Simulation summary

r²SCAN predicts that titanium aluminum carbide 312 MAX phase has a formation enthalpy of -0.9 eV atom⁻¹.
GGA-PBEsol predicts that InTlSe2 (I4/mcm) has a density of states within about 0.2 eV of the Fermi energy of 0.293 states/eV per atom.
SevenNet-0 (machine-learned potential) gives Al8Co4Ti (I4/mmm, tetragonal) a GH of 51.71 GPa, a Young's modulus (Voigt–Reuss–Hill average) of 137.2 GPa, an elastic tensor component C11 of 237.1 GPa, an elastic tensor component C12 of 99.70 GPa, an elastic tensor component C13 of 79.91 GPa and an elastic tensor component C33 of 200.4 GPa.
LDA gives AlGa3B2N6 (Cm, monoclinic) a volume of 13 A^3/atom.
GGA-PBE gives CdZnO2 (Cm) (-0.5% uniaxial strain along [010]) a volume of 14 A^3/atom.
GGA-PBE gives TaPb2ScS6 (Fm-3m, cubic) (remark: doubtful: it includes the strain energy of another functional's geometry) a formation enthalpy of -0.9 eV atom⁻¹.
PBE+rVV10L predicts that a sheet of CrSe2 has a density of states within about 0.2 eV of the Fermi energy of 0.781 states/eV per atom, an electron spin polarization in an energy window around EF of 85.19 % and a largest on-site spin moment of 2.491 Bohr magnetons.
GGA-PBEsol predicts that tungsten trisulfide (WS3) (Pm-3m, cubic) has a density of states within about 0.2 eV of the Fermi energy of 0.623 states/eV per atom.
HSE06 gives titanium dioxide (TiO2) (P6_222, hexagonal) (+1.5% shear, axes [1-100] and [11-20]) a theoretical VBM–CBM gap of 5.1 eV. In experiments on unstrained TiO2 (phase not stated), the band gap is 3.1 eV (298 K).
GLLB-SC predicts that lead titanate (PbTiO3) (Amm2, orthorhombic) has a harmonic mean of the directional hole effective masses of 0.562 m₀.
MACE-MPA-0 (machine-learned potential) predicts that AgRu2Ta (Fm-3m, cubic) has a formation enthalpy of 0.1 eV atom⁻¹.
GGA-PBEsol predicts that Ni2SrAs2 (P4/nmm, tetragonal) has a volume of 17 A^3/atom.
GGA-PBEsol predicts that Hg2Cd4SeS5 (P3m1, trigonal) has an a of 4.161 Å, a cell parameter along the c axis of 20.37 Å, a volumetric mass density of 5.925 g cm⁻³, a mean nearest-neighbour distance of 2.537 Å, a shortest Hg–neighbor distance in the first coordination shell of 2.543 Å and a maximum first-shell Hg–neighbour separation r_max of 2.548 Å.
GGA-PBE predicts that FeLiF4 (Cmmm, orthorhombic) (remark: not the ground state) has a formation enthalpy of -2.4 eV atom⁻¹.
AM05 gives NiFe2 (I4/mmm) a density of states within about 0.2 eV of the Fermi energy of 0.805 states/eV per atom, a mean magnitude of the group velocity on the Fermi surface of 3.564 10⁵ m/s, an electron spin polarization in an energy window around EF of -14.01 % and a largest on-site spin moment of 2.434 Bohr magnetons.
HSE06@PBE gives an ultrathin sheet of Tl4O3 (isotropic in-plane strain of -1%) a theoretical smallest valence-to-conduction band gap at the same k-point of 2.143 eV.